Simulation summary

| formula | symmetry | system | method | remark | result |
|---|---|---|---|---|---|
| Co (cobalt) | - | slab cut parallel to the (001) plane, ~14 Å thick | DFT (PBEsol) | - | density of states within about 0.2 eV of the Fermi level 1.143 states/eV per atom; spin polarisation near the Fermi level -73.39 %; largest spin moment on one atom 1.840 μB |
| ordered Ga0.2Al0.8As | Imm2, no. 44 | - | DFT (PBE) | - | formation energy -0.5 eV/atom |
| Na3Cl2Br | I4/mmm | (110) surface, 8.6 Å film | DFT-LDA | doubtful: it includes the strain energy of another functional's geometry | surface energy 0.3 J/m2 |
| ScInO3 | R3c | (11-20) surface, 5.4 Å film | SCAN | - | electron affinity 3.5 eV |